Simulation summary

crystal & symmetry & system & functional & remark & result \\
\hline
TiTa2NbC4 & P2/m & biaxial ε∥ = -0.75%, (001) plane & PET-MAD-S 1.6 (machine-learned potential) & - & strain energy 1.677 meV/atom; average in-plane stress (tensile positive) -3.320 GPa \\
BaCaTi2O6 & Pmm2 & +3% uniaxial strain along [010] & rigid-ion Morse (force field) & doubtful & strain energy 4.978 meV/atom; applied uniaxial stress (σ > 0 for tension) 4.231 GPa \\